Within DFT-HSE06, CsAlH2(100) surface (space group Cmcm) (t_film = 11.9 Å) is found to have a theoretical smallest direct gap of 0.686 eV.
Within r2SCAN+SOC, a neutral Al monovacancy (V_Al) (6-fold site) in Rh2Al3 (space group P-3m1) (30-atom cell, Al-rich growth conditions) (remark: doubtful: it includes the strain energy of another functional's geometry) is found to have an E_form of 3.0 eV.
Within DFT-PBEsol, V3Mo(001) surface (space group Cmcm) (t_film = 4.3 Å) is found to have a surface energy per unit area of 2.9 J m⁻².
ordered PtGe0.5Sn0.5(100) surface (space group Pmmn) (t_film = 11.9 Å) was studied in DFT-r2SCAN (remark: doubtful), where its density of states N(E) averaged over approximately E_F ± 0.2 eV equals 0.335 states/eV per atom.
Within EAM (force field), CoPt3Ni3 (space group R3m) is found to have a Hill shear modulus of 60.35 GPa, an E_VRH of 164.0 GPa, a C11 of 290.8 GPa, a C12 of 160.0 GPa, a C13 of 137.4 GPa and a C33 of 292.0 GPa.
A neutral Ge monovacancy (V_Ge) (site 6 of 7) in Ge13C (space group I-4m2) (28-atom cell, C-rich growth conditions) was studied in DFT-PBEsol, where its E_form equals 2.4 eV.
Au3Sn3Bi (space group R-3) was studied in SevenNet-l3i5 (machine-learned potential) (remark: doubtful: it relaxed to a cell whose proportions differ from the given one's by over 8%), where its lowest optical phonon frequency at Γ (imaginary shown as negative) equals 21.13 cm^-1.
Within BEEF-vdW, Sr2RhNi3Sb4 (space group P-4m2) is found to have a density of states N(E) averaged over approximately E_F ± 0.4 eV of 0.627 states/eV per atom.
A15 Cr3Pt (space group Pm-3n) was studied in DFT-PBEsol, where its heat of formation equals 0.0 eV/atom.
Pb6S5 (space group C2/m) was studied in N12 (remark: doubtful: it includes the strain energy of another functional's geometry), where its heat of formation equals -0.3 eV/atom.
Within DFT-PBEsol, Hf2N2O (space group P2_1/m) is found to have a heat of formation of -2.2 eV/atom.
Rb2LiAlH6(110) surface (space group Fm-3m) (t_film = 5.6 Å) was studied in HISS, where its theoretical smallest direct gap equals 3.750 eV.
Cu2AlBS4(100) surface (space group I-4) (t_film = 12.7 Å) was studied in DFT-HSE06, where its mean distance to the closest neighbouring atom equals 2.037 Å, its film thickness measured between the outermost atomic centers equals 13.35 Å and its shortest interatomic distance d_min equals 1.732 Å.
Within MACE-MPA-0 (machine-learned potential), the (110) surface of Ta4Mn (space group I4/m) (15.3 Å film) is found to have a surface energy per unit area of 2.4 J m⁻².
Au replacing Pd (Au_Pd) in CaYRhPd (space group F-43m) (sublattice concentration 1/8) was studied in OFR2, where its density of states N(E) averaged over approximately E_F ± 0.4 eV equals 0.448 states/eV per atom.
La4PdZn (space group P4/mcc) was studied in PET-OMAD-S (machine-learned potential), where its volume per atom equals 29 Å³ per atom.